First-principles data

WC predicts that a (10-10) film of Ca3Mg3In2Ga (about 14 Å thick (on the ordered crystal's own axes)) has an electron work function of 2.5 eV.
GGA-PBEsol gives a (010)-oriented C1 Ge3 Si3 Sn1 surface in #38 (8.2 Å film) an electron work function of 4.7 eV.